Crystal  System  Theory  Remark  Result
methylated amorphous SiO2 (a model of SiOCH), with 2.8 Si-CH3 and 1.4 OH per nm²  bis(cyclopentadienyl)ruthenium adsorbed on a full inhibitor layer of butylphosphonic acid (bound by BuPO3H2 + OH* → PC4H10O3* + H2O; 0.7 per nm²), 1.45 nm² cell  transition-state theory on rev-vdW-DF2//r2SCAN+rVV10  not checked against measurements; one patch of a glass that a learned potential made; the slab may have a lower form; with estimated vibrations  kB T² d ln k_des/dT for molecular desorption at 250 °C 0.55 eV; lg(k_des/s⁻¹), molecular desorption, T = 150 °C 9.7; lg(k_des/s⁻¹), molecular desorption, T = 250 °C 11.0; lg(k_des/s⁻¹), molecular desorption, T = 350 °C 11.8
non-crystalline HfO2 with 6.7 surface OH groups per square nanometer  dichlorobis(cyclopentadienyl)hafnium adsorbed on a full inhibitor layer of butanethiol (bound by BuSH + OH* → C4H9S* + H2O; 3.3 per nm²), lateral cell area: 1.19 nm²  transition-state theory on ωB97M-V//r2SCAN+rVV10  not checked against measurements; one patch of a glass that a learned potential made; with estimated vibrations  kB T² d ln k_des/dT for molecular desorption at 250 °C 0.85 eV; lg(k_des/s⁻¹), molecular desorption, T = 150 °C 7.4; lg(k_des/s⁻¹), molecular desorption, T = 250 °C 9.4; lg(k_des/s⁻¹), molecular desorption, T = 350 °C 10.7
bare W(110)  bis(cyclopentadienyl)dihydridomolybdenum adsorbed on a full inhibitor layer of butanethiol (bound by BuSH → C4H9* + S* + ½ H2; 2.7 per nm²), less one molecule per cell,, 1.48 nm² cell  transition-state theory on rev-vdW-DF2//r2SCAN+rVV10  not checked against measurements; with estimated vibrations  kB T² d ln k_des/dT for molecular desorption at 250 °C 2.62 eV; lg(k_des/s⁻¹), molecular desorption, T = 150 °C -13.3; lg(k_des/s⁻¹), molecular desorption, T = 250 °C -7.3; lg(k_des/s⁻¹), molecular desorption, T = 350 °C -3.3
amorphous Al2O3 with 7.2 OH per nm²  Mo(CO)6 adsorbed on a full inhibitor layer of hexafluoroacetylacetone (enol) (bound by Hhfac + OH* → C5HO2F6* + H2O; 2.7 per nm²), 1.11 nm² cell  transition-state theory on r2SCAN+rVV10  not checked against measurements; one patch of a glass that a learned potential made; the slab has a lower form; with estimated vibrations  kB T² d ln k_des/dT for molecular desorption at 250 °C 0.44 eV; log10 of the desorption prefactor of the molecularly adsorbed species in s⁻¹ at 250 °C 16.4; lg(k_des/s⁻¹), molecular desorption, T = 150 °C 11.2; lg(k_des/s⁻¹), molecular desorption, T = 250 °C 12.2; lg(k_des/s⁻¹), molecular desorption, T = 350 °C 12.9
pristine Ru(0001)  N,N-dimethylaniline adsorbed, lateral cell area: 1.01 nm²  transition-state theory on rev-vdW-DF2//r2SCAN+rVV10  this method missed its lab check on desorption  kB T² d ln k_des/dT for molecular desorption at 250 °C 3.11 eV; lg(k_des/s⁻¹), molecular desorption, T = 150 °C -17.1; lg(k_des/s⁻¹), molecular desorption, T = 250 °C -9.9; lg(k_des/s⁻¹), molecular desorption, T = 350 °C -5.2; lg(k_des/s⁻¹), molecular desorption, T = 450 °C -1.7